First-principles data

Task: estimate the r2SCAN+rVV10 on rev-vdW-DF2 geometries result for an ordered monolayer of the carboxylic acid C13H10O2 (R-COOH → RCOO* + H*, R = biphenyl-4-yl, H* on a surface anion) on bare monoclinic ZrO2(-111) (4.51 molecules per nm², 2 per cell) (remark: this kind of calculation missed its lab check; such changes were mostly too negative).
Answer: change in work function on coating (the step in the vacuum level, with no band bending) -1.97 eV